{"formula": "Ba3CdO4", "sg": "No. 221", "xc": "DFT (PBEsol)", "remark": "doubtful: it includes the strain energy of another functional's geometry", "ΔH_mix relative to BaO (Fm-3m) and CdO (Fm-3m) [meV per atom]": 129.5}